First-principles data

Formula, Symmetry, System, Theory, Remark, Result, expt.
BiSbSeTe2, "R3m, No. 160", "iodine on the tellurium site (next to 3 Bi), under +1.5% of biaxial strain in the (0001) plane, 25% I", PBE+D3(BJ), -, lattice constant a 4.306 Å; lattice constant c 29.40 Å; mean distance from the doped site to its 3 nearest neighbours 3.229 Å; change in volume per atom 1.290 %, -
niobium tin sulfide (NbSn2S6), "P-3m1, No. 164", "phosphorus on the sulfur site (site 3 of 3), 1 in 24", DFT (LDA), -, density of states within about 0.4 eV of the Fermi level 0.225 states/eV per atom, -
intermetallic InAu2Bi (11-20) surface, "P-6m2, No. 187", 6.6 Å film, DFT-PBE, doubtful: it includes the strain energy of another functional's geometry, surface energy 0.53 J/m2, -
germanium dioxide (100) surface, "P4_32_12, No. 96", 10.0 Å film, vdW-DF-cx, -, electron affinity 5.52 eV, -
nickel, -, -, PW91, -, net moment 0.63 μB/atom, saturation moment per atom = 0.61 μB (fcc)
BiBrCdS2 (010) surface, "C2/m, No. 12", 8.0 Å film, DFT (r2SCAN), -, calculated band gap 2.28 eV, -
titanium niobium silicide (TiNbSi4), "F222, No. 22", "(110) facet, 4.1 Å film", DFT-PBEsol, -, work function 4.20 eV, -
ordered W0.5Mo0.5 (010) surface, "Cmmm, No. 65", 13.5 Å film, DFT (r2SCAN), -, work function 4.74 eV, -
CHfN2Ti2, "P-3m1, No. 164", -, DFT (LDA), -, energy of formation -1.79 eV/atom, -
Cd5S4Se, R3m, "(11-20) surface, 8.3 Å film", DFT (r2SCAN), -, mean distance to the nearest neighbour 2.498 Å; distance between the film's outermost nuclei 7.034 Å; shortest distance between two atoms 2.467 Å, -
intermetallic AlNi, "P4/mmm, No. 123", -, PW91, -, "density of states within about 0.4 eV of the Fermi level 0.431 states/eV per atom; Drude plasma energy (mean over directions) 7.234 eV; Drude plasma energy (in the basal plane) 7.287 eV; Drude plasma energy (along c) 7.126 eV; resistivity times mean free path, ρλ (mean over directions) 7.280 10⁻¹⁶ Ω m²; resistivity times mean free path, ρλ (in the basal plane) 7.264 10⁻¹⁶ Ω m²", -
SnGeSb4Te8, Cm, "sheet, 1 layer", PET-MAD-S 1.6+D3(BJ) (machine-learned potential), -, cleavage energy 0.38 J/m2, -
AlAsIn2P2 (11-20) surface, "P3m1, No. 156", 6.1 Å film, DFT-PBEsol, -, surface energy 0.72 J/m2, -
IrPtAl2, P4/mmm, -, DFT-PBE, -, volume 14.3 Å³/atom, -
ordered InTe0.5Se0.5, "R3m, No. 160", -, MACE-MPA-0+D3(BJ) (machine-learned potential), -, lowest optical phonon at the zone centre (negative if imaginary) 18.20 cm⁻¹, -
cerium(III) oxide, -, "(0001)-cut slab, about 12 Å thick", DFT (r2SCAN), -, density of states within about 0.2 eV of the Fermi level 1.426 states/eV per atom; spin polarisation near the Fermi level 100 %; largest spin moment on one atom 0.948 μB, -
ordered MoS0.5Se1.5, "P-3m1, No. 164", -, PBE+D3(BJ), -, lattice constant a 3.242 Å; lattice constant c 25.11 Å, -
beta1-AlCu3, -, "cobalt on the copper site (next to 4 Al and 4 Cu), 1 in 24", DFT-PBE, "doubtful: the k-mesh, or the interpolation on it, may be too coarse", density of states within about 0.4 eV of the Fermi level 0.278 states/eV per atom, -
cesium oxide (11-20) surface, "R-3m, No. 166", 10.7 Å film, PBE0@PBE, -, ionization energy 3.59 eV, -
MoNbS2Se2, "P-6m2, No. 187", "chlorine on the selenium site, 1 in 8", PET-OMat-S (machine-learned potential), doubtful: it includes the strain energy of another functional's geometry, substitution energy -1.18 eV, -
intermetallic MgAl5 (010) surface, "C2/m, No. 12", 5.8 Å film, DFT-PBEsol, doubtful, density of states within about 0.2 eV of the Fermi level 0.335 states/eV per atom, -
SnSi5, I-4m2, "(100) surface, 5.9 Å film, hydrogen-capped", DFT (LDA), -, electron affinity 3.64 eV, -
CGe2Si (100) surface, "Pmn2_1, No. 31", 6.2 Å film, r²SCAN+SOC, -, calculated band gap 0.00 eV, -
ordered CuIn0.5Ga0.5S2, "I-4, No. 82", "neutral antisite gallium on the indium sublattice, 32-atom cell, from the pure elements", revPBE, doubtful: it includes the strain energy of another functional's geometry, defect formation energy -0.34 eV, -